DFT results

At the optB88-vdW level, TiMoN2 (Cc) shows a density of states within about 0.4 eV of the Fermi level of 0.410 states/eV per atom. At the PET-OMat-S (machine-learned potential) level, In2SbAlAs4 (P3m1, no. 156) shows a formation energy of -0.09 eV per atom.